compound & symmetry & system & method & remark & principal ³¹P hyperfine value (smallest in size) [MHz] & principal ³¹P hyperfine value (middle in size) [MHz] & principal ³¹P hyperfine value (largest in size) [MHz] \\
\hline
zinc-blende GaP & F-43m & Sn on P's site, charge 0, spin 1/2, about C1 symmetry, nucleus: P with 4 Ga at 2.34 to 2.37 Å, 3.94 Å from the atom with the most spin & HSE06 & the isotropic part lacks core polarization & 11.0 & 13.3 & 68.9 \\